First-principles data

* α-cristobalite SiO2(101) with 4.9 Si-CH3 per nm², surface C atom (bonded to 3 H, and to Xe of the adsorbate; 2.0 Å above the adsorbate-free surface's top heavy atom) beside reacted XeF2 (split into CH3FXe (with CH3 from the slab, with no bond to the surface) and F (on Si)), coverage 0.61 per nm²: r2SCAN on r2SCAN+rVV10 geometries (remark: other products may be lower) ground-state q_Bader(C) -0.20 e, Bader atomic charge q(C) in the core-hole final state, hole charge counted -1.08 e
* Ru(0001)-p(2×2)-O (θ = 1/4, hcp sites), C atom (bonded to N and 2 C; 2.8 Å above the adsorbate-free surface's top heavy atom) of intact adsorbed benzotriazole, coverage 0.99 per nm²: r2SCAN on r2SCAN+rVV10 geometries ground-state q_Bader(C) 0.37 e, Bader atomic charge q(C) in the core-hole final state, hole charge counted -0.81 e, adsorbate's uptake of Bader electrons in response to core ionisation (overstates the charge transfer) 0.82